At the PET-OMAD-S (machine-learned potential) level, Ga$_{4}$InP$_{2}$As$_{3}$ (#160) shows a lowest optical phonon frequency at Γ (imaginary shown as negative) of 38.09 cm^-1.